Calculations on Sc<sub>3</sub>RuIr<sub>2</sub>Al<sub>3</sub> (space group P-62m, #189) (-3.6% [0001] uniaxial strain) with PBEsol+DMFT yield a largest persistent d-electron local moment in the paramagnet of 0.090 Bohr magnetons, a max. instantaneous d moment of 1.407 Bohr magnetons and a m*/m<sub>band</sub> of 1.018.
Calculations on Rh<sub>4</sub>Co<sub>5</sub> (space group I4/mmm, #139) with PBEsol+DMFT yield a largest persistent d-electron local moment in the paramagnet of 0.787 Bohr magnetons, a max. instantaneous d moment of 1.662 Bohr magnetons and a m*/m<sub>band</sub> of 1.944.
Calculations on Y2FeC (space group Immm) (+1% biaxial strain in the (001) plane, other dimensions held) with PBEsol+DMFT yield a largest persistent d-electron local moment in the paramagnet of 0.730 Bohr magnetons, a max. instantaneous d moment of 1.904 Bohr magnetons and a m*/m<sub>band</sub> of 1.706.
With PBEsol+DMFT, we obtain for MoAl<sub>5</sub> (space group P6<sub>3</sub>22, #182) a largest persistent d-electron local moment in the paramagnet of 0.096 Bohr magnetons, a max. instantaneous d moment of 1.727 Bohr magnetons and a m*/m<sub>band</sub> of 1.057.